First-principles data

- upward diffusion of subsurface hydrogen at the Al/Sc-terminated (111) facet of Al$_3$Sc, 1.1 H/nm², most stable site at 2.15–4.3 Å depth → most stable site at depth ≤ 2.15 Å: r2SCAN+rVV10 on rescaled rev-vdW-DF2 geometries (remark: not checked against measurements) ZPE-uncorrected overall barrier 0.10 eV
- migration of the N atom deeper into Mo at its (110) surface, 3 N adatoms per cell (5.3 per nm²), the least tightly bound one going from its lowest-energy absorbed state up to 2.15 Å deep to the lowest-energy one 2.15–4.3 Å deep, the rest staying on the surface: BEEF-vdW on rescaled rev-vdW-DF2 geometries (remark: not checked against measurements) ZPE-uncorrected overall barrier 1.48 eV